Relaxed structures from a DFT study of the reaction PtCl2(CO)2* → PtCl2(CO)* + CO* on Si-terminated PtSi(011) (axes b < a < c) precovered with 5.7 Cl per nm²

They can include metastable forms and reference structures, such as a clean host or a free molecule. Learned potentials proposed many of the starting structures, and made any amorphous part.

A slab (Cl9Pt48Si48), relaxed in rev-vdW-DF2 with the first 48 atoms held:
105
Lattice="13.2958 0 0 -5.9615 11.8844 0 0 0 25" pbc="T T F"
Si 6.135 1.099 6
Si 12.101 1.52 6
Si 1.321 4.07 6
Si 7.286 4.491 6
Si -3.494 7.041 6
Si 2.472 7.462 6
Si 4.988 10.012 6
Si -2.342 10.433 6
Pt 3.877 0.831 6.859
Pt 8.06 2.352 6.859
Pt -0.938 3.802 6.859
Pt 3.245 5.323 6.859
Pt 7.544 6.773 6.859
Pt -1.569 8.294 6.859
Pt 2.729 9.744 6.859
Pt 6.912 11.265 6.859
Pt 10.164 0.376 7.21
Pt 1.167 1.826 7.21
Pt 5.35 3.347 7.21
Pt 9.648 4.797 7.21
Pt 0.535 6.318 7.21
Pt 4.834 7.768 7.21
Pt -4.279 9.289 7.21
Pt 0.019 10.739 7.21
Si 7.906 0.108 8.069
Si 10.422 2.658 8.069
Si 3.091 3.079 8.069
Si 5.607 5.629 8.069
Si -1.723 6.051 8.069
Si 0.793 8.601 8.069
Si 6.758 9.022 8.069
Si -4.021 11.572 8.069
Si 4.608 0.151 9.099
Si 7.124 2.701 9.099
Si -0.206 3.122 9.099
Si 2.31 5.672 9.099
Si 8.275 6.093 9.099
Si -2.505 8.643 9.099
Si 3.461 9.065 9.099
Si 5.977 11.615 9.099
Pt 0.567 0.984 9.958
Pt 4.866 2.433 9.958
Pt 9.049 3.955 9.958
Pt 0.051 5.405 9.958
Pt 4.234 6.926 9.958
Pt 8.533 8.376 9.958
Pt -0.58 9.897 9.958
Pt 3.719 11.347 9.958
Pt 6.946 0.453 10.295
Pt 11.179 1.959 10.273
Pt 2.143 3.439 10.263
Pt 6.36 4.934 10.295
Pt -2.676 6.429 10.288
Pt 1.547 7.91 10.261
Pt 5.788 9.383 10.266
Pt -3.275 10.884 10.274
Si 2.882 1.297 11.115
Si 8.949 1.626 11.095
Si -1.96 4.274 11.08
Si 4.117 4.614 11.104
Si 6.528 7.247 11.089
Si -0.704 7.625 11.131
Si 1.7 10.197 11.124
Si 7.775 10.566 11.08
Si 5.532 1.634 12.229
Si 0.708 4.545 12.236
Si -1.631 10.153 12.226
Si -0.513 1.198 12.279
Si 8.034 4.215 12.281
Si 3.215 7.171 12.262
Si 9.219 7.591 12.296
Si 4.376 10.553 12.292
Pt 1.48 2.322 12.892
Pt 0.844 6.817 12.89
Pt 5.215 8.338 13.043
Pt 10.485 0.977 13.114
Pt 5.7 3.915 13.117
Pt 10.029 5.397 13.079
Pt -3.939 9.905 13.054
Pt 0.338 11.287 13.107
Pt 7.822 1.917 13.157
Pt -1.263 3.401 13.171
Pt 3.048 4.911 13.168
Pt 7.259 6.384 13.179
Pt 2.455 9.373 13.183
Pt 6.674 10.812 13.168
Pt 3.614 0.496 13.267
Pt -1.771 7.914 13.278
Si 1.322 0.184 14.101
Si 9.775 3.158 14.107
Si -1.005 5.733 14.099
Si 4.992 6.104 14.108
Si 7.473 8.68 14.111
Si 2.625 11.647 14.128
Si 4.266 2.52 14.485
Si -0.313 9.421 14.515
Cl 2.701 3.592 15.55
Cl 1.364 8.557 15.594
Cl 0.875 0.415 16.106
Cl 5.383 1.891 16.131
Cl 9.347 3.324 16.119
Cl -0.565 5.397 16.095
Cl 4.655 6.4 16.127
Cl 7.863 8.422 16.121
Cl -1.426 10.072 16.151
